Computed values

crystal & symmetry & case & method & remark & result \\
\hline
an O vacancy near the interface of Al2SiO5 on GaN(0001) & - & 0.8 Å into the amorphous Al2SiO5 from interface 1, the Ga face, (0001), of GaN against Al2SiO5, total charge +1, reaction: H in the O vacancy → the vacancy + H on a nearby anion & hybrid DFT (HSE06) & one path at one site in one model; not checked against measurements & E$_a$ (forward) 2.59 eV \\
a-InGaZnO$_4$ at a low density of 5.53 g/cm³ & - & O atom (bonded to 2 In and 1 Ga; 2.75 Å from the defect) at interstitial H (charge +1; as a hydroxyl; nearest metals Zn at 2.4 Å, In at 2.6 Å, In at 2.7 Å, Ga at 2.9 Å and In at 3.4 Å) & DFT (r2SCAN) & not checked against measurements; a learned potential made the glass; includes a lasting rearrangement of the glass; without the cell's charged background, about 0.2 eV higher per unit of positive charge; with the core hole its sign may differ & O 1s XPS binding energy shift (initial-state approximation) referenced to the mean of all O sites in the defect-free film 0.28 eV; ΔE$_B$(O 1s, initial state) with respect to the same site in the defect-free cell 0.01 eV \\
SiO2 on Si(110) & - & Si atom (bonded to 2 O at 1.64 to 1.67 Å and 2 Si at 2.33 to 2.38 Å; 2.4 Å from the defect's centre; 0.8 Å into the Si from the interface) at a Si vacancy (charge -1; spin moment 1 μB; 1.0 Å into the Si from the interface) in a stack & hybrid DFT (HSE06) & one small model of the interface & ground-state Si partial charge from intrinsic atomic orbitals 0.99 e \\
fluorine adatom on the silicon-terminated Mo$_5$Si$_3$(110) surface & - & - & optB88-vdW//rev-vdW-DF2 & the same calculation in rev-vdW-DF2 missed its lab check on binding energies & adsorption Gibbs free energy ΔG$_{ads}$(T, p) at T = 200 °C and p = 10 Pa, harmonic approximation -4.01 eV; adsorption Gibbs free energy ΔG$_{ads}$(T, p) at T = 300 °C and p = 10 Pa, harmonic approximation -3.80 eV; adsorption Gibbs free energy ΔG$_{ads}$(T, p) at T = 400 °C and p = 10 Pa, harmonic approximation -3.59 eV \\
(111) BaF$_2$ & - & reaction Ba(acac)* + F* + Sn(acac)2(g) → Ba(acac)2* + SnF(acac)(g) at a top Ba atom (originally bonded to 7 F), cell area 1.48 nm² & HSE06-D3(BJ)//r2SCAN+rVV10 & not checked against measurements & reaction energy of ligand uptake -0.14 eV \\
beta-silicon nitride & P6$_3$/m & $\mathrm{C_{N}}$–$\mathrm{O_{i}}$ complex, charge 0, spin 1/2, on the N site with 3 Si at a mean 1.74 Å, about Cs symmetry, nucleus: Si with 3 N at 1.72 to 1.73 Å and 1 C at 1.89 Å, 2.54 Å from the atom with the most spin, mean of 2 alike & DD-PBE0 on HSE06 geometries & - & integrated spin magnetization in the atom's Voronoi volume 0.052 electrons \\
gas-phase reaction Si(CH3)3(OCH3) + Si(CH3)(OSiH3)3 → Si(CH3)4 + Si(OCH3)(OSiH3)3 & - & second reactant: a molecular model of a methyl; surface modeled: a low-k organosilicate & transition-state theory with Eckart tunneling on ωB97M-V//ωB97X-D3(BJ) & not checked against measurements & log10 of the bimolecular rate constant in cm³/(molecule·s) at 100 °C (high-pressure limit) -50.2; log10 of the bimolecular rate constant in cm³/(molecule·s) at 200 °C (high-pressure limit) -43.4; log10 of the bimolecular rate constant in cm³/(molecule·s) at 300 °C (high-pressure limit) -38.9; log10 of the bimolecular rate constant in cm³/(molecule·s) at 400 °C (high-pressure limit) -35.8 \\
Cu$_2$O(100) with a bridging OH density of 5.6 nm⁻², as a model of the native oxide on Cu & - & reaction RuCpEt(CO)2 → Ru(C5H5)(CO)2* + Et* (RuCpEt(CO)2 = dicarbonyl(cyclopentadienyl)(ethyl)ruthenium), surface cell area 1.43 nm², p = 10 Pa & transition-state theory on HSE06-D3(BJ)//r2SCAN+rVV10 & r2SCAN+rVV10 missed its lab check on sticking probabilities; the path runs on past a lower product; the product can fall back, so it assumes a further step that takes 1 s; the saddle covers only part of the step; with estimated vibrations & log10 of the net rate per site in s⁻¹ at 150 °C, ignoring competing reactions -24.0; log10 of the net rate per site in s⁻¹ at 250 °C, ignoring competing reactions -22.3; log10 of the net rate per site in s⁻¹ at 350 °C, ignoring competing reactions -21.1; log10 of the net rate per site in s⁻¹ at 450 °C, ignoring competing reactions -20.2 \\
YAu$_2$Si$_2$ & I4/mmm & - & TASK & not checked against measurements & specific Sharvin conductance, (001) plane 0.413 ×10¹⁵ S/m²; specific Sharvin conductance, (100) plane 0.408 ×10¹⁵ S/m²; specific Sharvin conductance, (110) plane 0.397 ×10¹⁵ S/m²; specific Sharvin conductance, (101) plane 0.418 ×10¹⁵ S/m²; specific Sharvin conductance, (111) plane 0.405 ×10¹⁵ S/m²; ballistic conductance per area, mean over all planes 0.419 ×10¹⁵ S/m² \\
gaseous ethylmethylamine (HNEtMe) & - & C atom (bonded to 3 H and N), molecule in isolation & PBEsol ΔSCF on r2SCAN+rVV10 geometries & - & carbon 1s ionisation energy referred to the vacuum level and calibrated against one measured line 291.32 eV; C 1s binding energy shift relative to C bonded to 4 H in gas-phase CH$_4$ 0.48 eV \\
gas-phase ion-pair formation e⁻ + Hf(CH2SiMe3)Cl3 → Hf(CH2SiMe3)Cl2⁺ (rearranged) + Cl⁻ + e⁻ & - & - & PBE0-D3(BJ)//ωB97X-D3(BJ) & not checked against measurements & thermochemical threshold at 0 K 7.50 eV \\
tetragonal germanium dioxide & - & $\mathrm{Li_{i}}$ & hybrid DFT (HSE06) & a lower state may be missing; this method missed its lab check & maximum stable charge state 1 e; lowest charge state that is stable 0.00 e \\
Ru_4/NiAl(110) (clean surface) & - & unreacted with the surface & RPBE & the same calculation in r2SCAN+rVV10 missed its lab check; its magnetic state differs between methods & energy of the heaped or upright form less the flat-lying form 1.79 eV \\
wurtzite Al$_{0.67}$Sc$_{0.33}$N co-doped with Mg (8.33% of cation sites) and Ti (8.33% of cation sites) & - & stress-free, Al$_{24}$Sc$_{16}$Ti$_4$Mg$_4$N$_{48}$ SQS supercell, one configuration, monodomain & DFT (r2SCAN) & the same calculation in r2SCAN+rVV10 missed its lab check; uncertain, as one strain is very soft & piezoelectric strain constant d$_{31}$ -15.9 pm/V; piezoelectric strain constant d$_{15}$ -1.6 pm/V \\
substrate-free ZrO$_2$ film 6 cation layers thick, cut parallel to the (001) plane of the tetragonal P42/nmc crystal & - & 2 adsorbed HCl per face per 26 Å² surface unit cell, indices based on a 3.6 × 3.6 × 5.2 Å unit cell & r2SCAN+rVV10 & not checked against measurements; sensitive to the arrangement of H & abs(E$_{vac}$(top face) − E$_{vac}$(bottom face)) 0.00 eV; ionization energy shift with respect to the bare film (referenced to the bulk band edge, average of both faces) 1.10 eV \\
gaseous HfO(OH)2 & - & name: dihydroxooxohafnium & r2SCAN-D4//ωB97X-D3(BJ) & not checked against measurements & IP_vert 10.07 eV; adiabatic ionization energy 9.03 eV; vertical electron affinity 1.31 eV; adiabatic electron affinity (AEA) 1.43 eV; E(neutral) − E(anion) at the anion's equilibrium geometry 1.53 eV \\
amorphous TiO$_2$ surface bearing 4.1 OH groups per nm² & - & reaction Ru(tmm)(CO)3 → Ru(tmm)(CO)2* + CO (Ru(tmm)(CO)3 = tricarbonyl(trimethylenemethane)ruthenium) at a full inhibitor layer of butylphosphonic acid (bound by BuPO3H2 + OH* → PC4H10O3* + H2O; 3.4 per nm²), supercell area of 1.46 nm² & optB88-vdW//r2SCAN+rVV10 & not checked against measurements; one patch of a glass that a learned potential made & transition-state level, with the zero of energy at the separated reactants 1.40 eV; activation energy from the adsorbed state 2.35 eV; shift of the transition-state energy by the inhibitor, inhibited less uninhibited surface, each at its best site 0.68 eV; energy of the adsorbed products relative to the separated reactants 0.87 eV; energy of the separated products relative to the separated reactants 1.08 eV \\
2L WS$_2$ (parallel, AbA/AbA) & - & biaxially strained by +4%, stacking written from the bottom layer up, anion sites capitalized & DFT (LDA) & not checked against measurements & E − E(AbA BcB) 74.73 meV per unit cell; vertical separation between the closest atomic planes of neighboring layers 3.664 angstrom \\
P substituting for Ti at the coincidence interface of C54 TiSi2(001) with Si-terminated 3C-SiC(111) & - & one solute atom per 0.59 nm², matched at 3:7 surface cells, rotated by 10.7°, SiC strained by 1.6% and 1%, with a the shortest axis and c the longest & DFT-PBEsol & not checked against measurements; an idealized interface, with no sites tried inside the SiC; the two sides sheared, so it depends on the coverage; the solute relaxes over 1 Å off that site & energy change on moving the solute from a substitutional site in bulk TiSi$_2$ to the most stable segregation site -2.43 eV \\
transition state for F diffusion into Si-terminated CoSi$_2$(111) & - & F coverage 2.0 atoms/nm², between the most stable subsurface sites at depths of up to 2.58 Å and 2.58–5.16 Å & rev-vdW-DF2 & - & frequency ν of the softer of the two F vibrations perpendicular to the diffusion path, host held fixed 259 1/cm; wavenumber ν̃ of the higher of two localised F modes across the path in a static lattice 512 1/cm \\
gas-phase reaction Zn(N(CH3)2)(C2H5) → ZnH(C2H5) + CH3NCH2 & - & - & optB88-vdW//PBE0-D3(BJ) & not checked against measurements & reaction enthalpy Δ$_r$H at T = 298 K 95.5 kJ mol⁻¹ \\
rock-salt ZrN & Fm-3m & Ge on Zr's site & DFT-PBEsol & not checked against measurements & relaxation volume 1.2 Å³; strain derivative of the formation energy under tensile biaxial strain in the (001) plane -32 meV/%; strain derivative of the defect formation energy under uniaxial tension along [100] -13 meV/% \\
bare TiN(100) & - & reaction HfCl4 → HfCl3* + Cl* at a full inhibitor layer of ethanol (bound by EtOH → C2H5O* + ½ H2; 6.7 per nm²), less one molecule per cell,, 1.78 nm² cell, gas at 10 Pa & transition-state theory on optB88-vdW//r2SCAN+rVV10 & not checked against measurements; from a constrained structure, not a true saddle; the rate leaves out the wait in a deeper state, so may be far too fast; the top may be a constrained point on the way into the layer; with estimated vibrations & base-10 logarithm of the unimolecular rate constant from the adsorbed state in s⁻¹ at 250 °C 9.5 \\
CH$_2$NH$_2$/Ru(0001) adsorption system & - & - & rev-vdW-DF2 & - & net atoms-in-molecules (AIM) charge of the adsorbate -0.15 e; ΔΦ upon adsorption (1 adsorbate per 1.02 nm²) -0.91 eV; ω$_{max}$ of the adsorbate (harmonic) 3408 1/cm \\
one Ni atom on free-standing monolayer 1H-WS2 with a vacancy of one W and three of its S neighbours (cut from the upper face) & - & - & RPBE on r2SCAN+rVV10 geometries & the same calculation in r2SCAN+rVV10 missed its lab check & binding energy at the global-minimum site with respect to the free atom, positive if bound 4.65 eV; transition-state energy for penetration relative to the free atom -4.62 eV; energy relative to an adatom on the pristine sheet at its deepest site -2.28 eV; saddle-point energy for permeation through the sheet, relative to an adatom on the pristine sheet -2.24 eV \\
bare α-quartz SiO2(0001), closed by siloxane bridges & - & etch step (*O)4Si + HF(g) → (*O)3SiF + *OH (HF breaking the Si-O back bond), cell area 1.44 nm² & rev-vdW-DF2//r2SCAN+rVV10 & not checked against measurements & reactant adsorption energy before reaction (negative means binding) -0.22 eV; energy of reaction, separated reactants to product 1.10 eV \\
breakdown of CH$_2$C(CH$_2$)NCCH$_2$ already adsorbed on Al-terminated θ-CuAl$_2$(001) into co-products CH$_2$C(CH$_2$)N* and CH$_2$C* & - & - & RPBE//rev-vdW-DF2 & not checked against measurements; the surface itself rearranges & reaction energy for separately adsorbed reactants and products -0.63 eV \\
HZO & Pc & $\mathrm{Cu_{i}}$, ordered alloy, at the energy minimum of the migration path & DFT-PBEsol & a rival form or path lies close; the supercell may bias an open shell's anisotropy; not checked against measurements & lowest principal value of the elastic dipole tensor for q = +2, E$_F$ = E$_{VBM}$ (positive = expansive) 9.0 eV; median eigenvalue of P$_{ij}$ for q = +2 and E$_F$ = E$_v$ (positive = lattice expansion) 10.1 eV; elastic dipole tensor, max. principal value (q = +2, E$_F$ at VBM, > 0 for expansion) 20.6 eV \\
hydrogenated amorphous silicon nitride (SiN:H) with 20% H (modelled as Si44N62H26) & - & reaction Si-N + H2O → Si-OH + H-N of one molecule with one Si-N bond, at one 1.71 Å bond picked as typical, with the attacked Si bonded to 4 N, and the leaving N to 3 Si at angles of 111° and 131° to the bond, in the product & r2SCAN+rVV10 & the glass is a bond-switching model; other bonds change too; the attacked bond doesn't fully break & attacked-Si Bader charge 3.10 e; Bader charge on the leaving N atom -2.06 e; AIM charge on the oxygen atom from the reactant molecule -1.48 e; net atomic charge of the transferred H from Bader analysis 0.46 e \\
Ce:Hf$_{0.5}$Zr$_{0.5}$O$_2$ in the non-polar Pbcn phase, 3.12% Ce on cation sites & - & zero stress, one Zr$_{16}$Hf$_{15}$CeO$_{64}$ special quasirandom structure (SQS) & r2SCAN+rVV10 & - & effective coordination number of Ce 5.8; average bond length of Ce 2.231 angstrom; effective coordination number of Hf 5.8; average bond length of Hf 2.083 angstrom; effective coordination number of Zr 5.8; average bond length of Zr 2.096 angstrom \\
gas-phase dissociative ionization e⁻ + GeHMeCl → GeHMe + Cl⁺ + 2 e⁻ & - & - & r2SCAN-D4//ωB97X-D3(BJ) & not checked against measurements & thermochemical threshold at 0 K 16.36 eV \\
gas-phase dissociative ionization e⁻ + Sn(OEt) → Sn + OEt⁺ (rearranged) + 2 e⁻ & - & - & ωB97M-V//ωB97X-D3(BJ) & not checked against measurements; an atom's spin-orbit lowering may be too small & thermochemical threshold at 0 K 9.35 eV \\